Compound, Space group, Method, Shear modulus [GPa], Young's modulus [GPa]
Lu2TiTa2Si4, P41, r2SCAN meta-GGA, 104, 254